We ran rev-vdW-DF2 on chain-C6 adsorbed on Ru(0001) (chain-C6: a chain of bare carbon atoms) and found that its minimum bond length from adsorbed-species carbon to surface ruthenium is 1.91 angstrom and its maximum C-C bond length within the adsorbate is 1.36 angstrom.